{"formula": "Zr2HgN", "sg": "Cmcm", "xc": "PBEsol", "bulk modulus B0 [GPa]": 155}
{"formula": "SnSr4Se5", "sg": "R-3m, no. 166", "xc": "PET-MAD-S 1.6 (machine-learned potential)", "bulk modulus B0 [GPa]": 46}
{"formula": "AlMgBa4", "sg": "P4/mmm, no. 123", "xc": "HSE06", "bulk modulus B0 [GPa]": 13}
{"formula": "Mo4Mn", "sg": "R-3m, no. 166", "xc": "PBEsol", "remark": "not the ground state", "bulk modulus B0 [GPa]": 218}
{"formula": "MgHgS2", "sg": "P3m1", "xc": "PBEsol", "bulk modulus B0 [GPa]": 58}
{"formula": "TaW2Mo5", "sg": "I4/mmm", "xc": "PBEsol", "bulk modulus B0 [GPa]": 284}
{"formula": "AlCu2Ta", "sg": "P4/mmm, no. 123", "xc": "SevenNet-l3i5 (machine-learned potential)", "bulk modulus B0 [GPa]": 155}
{"formula": "Cd2Mg2STe3", "sg": "Cm, no. 8", "xc": "HSEsol", "bulk modulus B0 [GPa]": 45}